Computed values

Within LDA, a (110)-oriented surface of anatase-type zirconium dioxide (space group I4₁/amd) (film 5.7 angstroms in thickness) is found to have an ionization potential (IP) of 7.0 eV.